At the rev-vdW-DF2 level, ordered HfS$_{1.5}$Te$_{0.5}$ (No. 12) (under uniaxial strain of -2% in the [010] direction) shows a density of electronic states g(E) within roughly 0.4 eV on either side of the Fermi level of 0.192 states/eV per atom, a strain-induced change in total energy of 2.975 meV atom⁻¹ and a tension-positive uniaxial stress of -1.677 GPa. According to DFT (PBEsol), Sn3Si3C8 (R3m) (at 3 GPa) has a density of electronic states g(E) within roughly 0.4 eV on either side of the Fermi level of 0.057 states/eV per atom. At the HSEsol level, ordered Ru$_{2}$Si$_{0.5}$Ge$_{0.5}$ (No. 26) shows a density of electronic states g(E) within roughly 0.4 eV on either side of the Fermi level of 0.520 states/eV per atom. According to hybrid DFT (HSE06), Bi$_{2}$Sn$_{3}$Se$_{6}$ (No. 162) (remark: doubtful: the cell's symmetry or starting geometry may have kept it from a lower structure) has a density of electronic states g(E) within roughly 0.4 eV on either side of the Fermi level of 0.079 states/eV per atom. At the DFT (r2SCAN) level, CoTaGe (No. 131) shows a density of electronic states g(E) within roughly 0.4 eV on either side of the Fermi level of 0.598 states/eV per atom and a total energy with respect to the F$\bar{4}$3m-ordered phase of 381.1 meV atom⁻¹. According to DFT (r2SCAN), Zr5Sb4 (P63/mcm) has a density of electronic states g(E) within roughly 0.4 eV on either side of the Fermi level of 0.563 states/eV per atom. According to r²SCAN+SOC, Mo$_{15}$Ta (No. 221) has a density of electronic states g(E) within roughly 0.4 eV on either side of the Fermi level of 0.560 states/eV per atom. According to optB86b-vdW, Mo$_{15}$Ti (No. 221) (remark: doubtful) has a density of electronic states g(E) within roughly 0.4 eV on either side of the Fermi level of 0.546 states/eV per atom. According to DFT (r2SCAN), V5Ge3 (P63/mcm) (-1% uniaxial strain along [1-100]) (remark: doubtful) has a density of electronic states g(E) within roughly 0.4 eV on either side of the Fermi level of 0.692 states/eV per atom, a spin polarisation in the vicinity of the Fermi level of 12.68 %, a largest local magnetic moment (spin contribution) of 1.102 μ_B, a strain-induced change in total energy of 1.090 meV atom⁻¹ and a tension-positive uniaxial stress of -2.428 GPa. According to DFT-LDA, Zr$_{4}$CoN$_{5}$ (No. 87) (non-spin-polarized) has a density of electronic states g(E) within roughly 0.4 eV on either side of the Fermi level of 0.622 states/eV per atom. At the TM level, SnSTe (No. 216) shows a density of electronic states g(E) within roughly 0.4 eV on either side of the Fermi level of 0.303 states/eV per atom. According to HISS, IrTaGe (No. 215) has a density of electronic states g(E) within roughly 0.4 eV on either side of the Fermi level of 0.317 states/eV per atom. At the TM level, Al$_{11}$Cr$_{4}$ (No. 2) (under uniaxial strain of +1.2% in the [100] direction) shows a density of electronic states g(E) within roughly 0.4 eV on either side of the Fermi level of 0.469 states/eV per atom, a spin polarisation in the vicinity of the Fermi level of -32.53 % and a largest local magnetic moment (spin contribution) of 1.747 μ_B. At the DFT (r2SCAN) level, Cu$_{5}$Au (No. 59) shows a density of electronic states g(E) within roughly 0.4 eV on either side of the Fermi level of 0.303 states/eV per atom. According to GFN1-xTB (tight binding), NbSe$_{2}$ (No. 194) (under uniaxial strain of +1.5% in the [1$\bar{1}$00] direction) has a density of electronic states g(E) within roughly 0.4 eV on either side of the Fermi level of 1.007 states/eV per atom, a strain-induced change in total energy of 0.856 meV atom⁻¹ and a tension-positive uniaxial stress of 0.946 GPa. According to optB88-vdW, Ir$_{3}$Ba$_{2}$O$_{8}$ (No. 12) (ε$_{biax}$ = +2.4% in the (001) plane) (remark: doubtful: the average over energy may be far from the value at the Fermi level itself, and can even change the other way) has a density of electronic states g(E) within roughly 0.4 eV on either side of the Fermi level of 0.487 states/eV per atom. According to DFT (PBEsol), NbTi$_{3}$Si$_{2}$ (No. 63) has a density of electronic states g(E) within roughly 0.4 eV on either side of the Fermi level of 0.599 states/eV per atom and a total energy with respect to the Fmm2-ordered phase of -0.071 meV atom⁻¹. At the vdW-DF level, ordered CrSb$_{0.25}$P$_{1.75}$ (No. 1) shows a density of electronic states g(E) within roughly 0.4 eV on either side of the Fermi level of 0.473 states/eV per atom. According to DFT (PBEsol), RhNiCu2Al4 (Imma) has a density of electronic states g(E) within roughly 0.4 eV on either side of the Fermi level of 0.304 states/eV per atom, a Voigt–Reuss–Hill shear modulus of 72.07 GPa, a Hill Young's modulus E$_{H}$ of 188.0 GPa, a highest Γ-point phonon frequency of the simulation cell of 380.9 cm⁻¹, a total energy with respect to the Amm2-ordered phase of 0.042 meV atom⁻¹ and a Poisson's ratio ν$_{H}$ in the Hill approximation of 0.304. According to DFT (PBEsol), Fe$_{2}$AgSbTe$_{4}$ (No. 42) (remark: not the ground state) has a density of electronic states g(E) within roughly 0.4 eV on either side of the Fermi level of 0.979 states/eV per atom, a spin polarisation in the vicinity of the Fermi level of -51.81 % and a largest local magnetic moment (spin contribution) of 2.579 μ_B. According to DFT (r2SCAN), Zn$_{17}$Y$_{2}$ (No. 166) has a density of electronic states g(E) within roughly 0.4 eV on either side of the Fermi level of 0.222 states/eV per atom. At the HSE12 level, AlNi$_{6}$Ti$_{5}$ (No. 71) shows a density of electronic states g(E) within roughly 0.4 eV on either side of the Fermi level of 0.445 states/eV per atom. According to DFT (r2SCAN), Al$_{4}$Pt$_{2}$Mo (No. 166) has a density of electronic states g(E) within roughly 0.4 eV on either side of the Fermi level of 0.616 states/eV per atom, a Voigt–Reuss–Hill shear modulus of 74.75 GPa, a Hill Young's modulus E$_{H}$ of 195.7 GPa, a C$_{11}$ of 275.0 GPa, a C$_{12}$ of 120.8 GPa and a C$_{13}$ of 117.8 GPa. According to DFT (PBEsol), Ga$_{2}$MgAg$_{2}$Y$_{2}$ (No. 2) (P$\bar{1}$-ordered) has a density of electronic states g(E) within roughly 0.4 eV on either side of the Fermi level of 0.549 states/eV per atom and a total energy with respect to the C2/m-ordered phase of 33.66 meV atom⁻¹.